First-principles data

r2SCAN meta-GGA run on tetragonal BaAc₂AgO₅ [P4/mbm] (remark: the magnetic order is undecided) finished: largest site-resolved magnetic moment = 0.41 μB, spontaneous magnetization = 0.00 T, lowest energy among non-FM spin configurations, referenced to FM = -1 meV per magnetic atom
r2SCAN meta-GGA run on tetragonal Ca₃TlH₄ [P4/mmm] finished: largest site-resolved magnetic moment = 0.20 μB, spontaneous magnetization = 0.06 T, abs((N_↑ − N_↓)/(N_↑ + N_↓)) at E_F = 53 %, lowest energy among non-FM spin configurations, referenced to FM = 1 meV per magnetic atom
r2SCAN+rVV10 run on Fe3Rh2Ga [P-3m1] finished: largest site-resolved magnetic moment = 3.18 μB, spontaneous magnetization = 1.46 T, abs((N_↑ − N_↓)/(N_↑ + N_↓)) at E_F = 36 %, lowest energy among non-FM spin configurations, referenced to FM = 49 meV per magnetic atom
r2SCAN meta-GGA run on tetragonal Rh₃Be [P4/mmm] (remark: the magnetic order is undecided) finished: largest site-resolved magnetic moment = 0.17 μB, abs((N_↑ − N_↓)/(N_↑ + N_↓)) at E_F = 11 %